DFT results

compound & space group & case & method & remark & result \\
\hline
Si₃Ge (space group P-4m2) with 12.5% of the Ge atoms replaced by Al (1.5×10²¹ cm⁻³) & - & atomically ordered alloy, neutral dopants on a regular lattice, r2SCAN cell of the dopant-free crystal, SOC off & r²SCAN & not checked against measurements & host-core-aligned shift of the valence band maximum (VBM) with doping 0.175 eV; fraction of spectral weight preserved at the valence band edge 94 %; Al contribution to the valence band maximum 4.3 %; host-core-aligned shift of the conduction band minimum (CBM) with doping 0.128 eV; band-unfolding weight of the CBM state 90 %; Al contribution to the conduction band minimum 2.2 % \\
ruthenium metal & P6₃/mmc & freestanding 0.64 nm thick membrane with (0001) surface orientation, made, number of atomic layers N = 3 & RPBE on rescaled r²SCAN geometries & this method missed its lab check on elements' work functions & Φ 4.77 eV \\
GeRuSc & P6̄2m & r2SCAN-optimized geometry & r²SCAN + SOC & - & G/A (ballistic) across (0001) 0.535 ×10¹⁵ S/m²; G/A (ballistic) across (101̄0) 0.0549 ×10¹⁵ S/m²; G/A (ballistic) across (112̄0) 0.0560 ×10¹⁵ S/m²; G/A (ballistic) across (101̄1) 0.464 ×10¹⁵ S/m² \\
polar orthorhombic (Pca2_1) Hf₀.₅Zr₀.₅O₂, Mg on 3.12% of cation sites, compensating O vacancies on 1.56% of O sites, uncompensated O vacancies on 3.12% of O sites & - & cell and ions relaxed to zero stress, single Zr₁₆Hf₁₅MgO₆₁ SQS cell, single-domain state, 1 along the long axis, 3 along P measured from the fluorite phase & HSE & not checked against measurements & piezoelectric strain constant d33 -1.7 pm/V; piezoelectric strain constant d31 -1.8 pm/V; piezoelectric strain constant d32 -1.6 pm/V; piezoelectric strain constant d15 0.0 pm/V; piezoelectric strain constant d24 11.5 pm/V; film piezoelectric modulus d33,f under substrate clamping, along c -2.64 pm/V \\
zirconium trialuminide & I4/mmm & Al-rich by 0.2 at.%, D0_23 phase & r²SCAN + transition-state theory with r²SCAN vibrations & this method missed its lab check on diffusion in compounds; a lower path may exist & local Arrhenius slope −kB ∂ln D/∂(1/T) at 300 °C for net-transport, non-tracer D of Al within the basal plane 2.37 eV; base-10 logarithm of the in-plane (basal) diffusion coefficient of Al for net transport rather than tracer motion, in cm²/s, at 100 °C -33.6; base-10 logarithm of the in-plane (basal) diffusion coefficient of Al for net transport rather than tracer motion, in cm²/s, at 300 °C -22.4; base-10 logarithm of the in-plane (basal) diffusion coefficient of Al for net transport rather than tracer motion, in cm²/s, at 400 °C -19.3; in-plane (basal) D0 for net mass transport of Al, non-tracer 0.03 cm²/s; ΔV* for Al diffusion ⊥ c (net transport, not tracer) -0.05 atomic volumes \\
unsupported (0001) nanosheet of 3 cation layers taken from the wurtzite polymorph of AlN (P6_3mc) & - & (2×2) cell, OH⁻(ads) on the (+) face, H⁺(ads) on the (−) face, 3 of each per 33 Å² & one-shot HSE06 on r²SCAN+rVV10 orbitals and geometries & not checked against measurements & γ_surf (mean of both faces, relative to the crystal and free H2O at 0 K) -0.07 J/m²; energy with respect to bulk wurtzite (P63mc) and gas-phase H₂O at 0 K -22.6 meV per cation \\
aqueous [Bi(H2PO4)(H2O)7]²⁺ & - & square antiprismatic, singlet, ligand bound by 1 phosphoryl O, protonated at phosphoryl O ×2; ligand, in any protonation state: phosphate & B3LYP-D4/C-PCM with no outer waters & - & bond distance d(O–H) for the H with the most positive atomic charge 0.973 Å; ZPVE 549.5 kJ/mol; number of atoms directly bonded to the bismuth atom 8 \\
rock-salt magnesia & - & Sr_{Mg}, charge-neutral & PBEsol (partly with r²SCAN force constants) + T-matrix & not checked against measurements & resonance frequency for phonon scattering 4.8 THz \\
amorphous In-Zn oxide (In:Zn = 5:1) & - & In atom (bonded to 5 O; to 6 O without the defect; 2.45 Å from the defect) at an O vacancy (charge 0; the missing O was bonded to 3 In; nearest metals In at 1.9 Å, In at 2.5 Å, In at 2.5 Å, In at 3.1 Å and In at 3.3 Å) & LAK on r²SCAN geometries & such values missed their lab check, which had only other elements; a learned potential made the glass; it may ionize in a larger cell & ¹¹⁵In quadrupolar coupling constant C_Q -228 MHz \\
bixbyite In2O3 & Ia-3 & Ge on In's site next to interstitial F, charge +1, spin 1/2, on the In site with 6 O at a mean 2.18 Å, about C1 symmetry, nucleus: Ge with 6 O at 1.86 to 2.00 Å, part of the defect, 1.89 Å from the atom with the most spin & r²SCAN on HSE06 geometries & a lower, rearranged state exists & nuclear quadrupole coupling constant CQ of ⁷³Ge 18.4 MHz; Voronoi spin population of the atom -0.011 electrons \\
the reaction NH* → H* + N* on Si-terminated Mo5Si3(110) & - & - & rev-vdW-DF2 & not checked against measurements & ΔEr (each adsorbed species calculated separately) 0.24 eV \\
reaction Rh(acac)(CO)2* → Rh(acac)(CO)* + CO* on Rh(111) precovered with 10.2 O per nm² & - & 1.57 nm² cell, acac: acetylacetonate & r²SCAN+rVV10//rev-vdW-DF2 & the same calculation in rev-vdW-DF2 missed its lab check on clean surfaces' barriers; DFT didn't follow the whole path; the slab's lower magnetic state isn't used; it binds differently on the clean surface & difference in gas-referenced transition-state energy between the covered and clean surfaces (covered − clean) 2.50 eV \\